{"formula": "CsRb2CrCl6", "sg": "#14", "xc": "r2SCAN+U+rVV10", "magnitude of e²qQ/h at the Rb site [MHz]": 9.56, "highest ν_NQR(Rb) [MHz]": 5.20, "principal EFG component Vzz at the Cr site [×10²¹ V/m²]": 0.83, "asymmetry parameter η of the Cr EFG tensor": 0.87, "magnitude of e²qQ/h at the Cr site [MHz]": 3.01, "highest ν_NQR(Cr) [MHz]": 1.68}
{"formula": "HfOs", "sg": "Pm-3m", "xc": "r²SCAN", "L*": 77, "CIELAB a*": -1, "b*": -5, "chroma in the CIE L*a*b* colour space": 5}
{"formula": "Y5AgSn3", "sg": "P63/mcm", "xc": "r²SCAN", "nearest-neighbour Y–Ag distance [Å]": 2.99, "nearest-neighbour Y–Sn distance [Å]": 3.13}
{"formula": "Hf4AuAlC2", "sg": "#187", "xc": "r²SCAN", "density of states at the Fermi level with spin-orbit coupling [per eV per atom]": 0.57}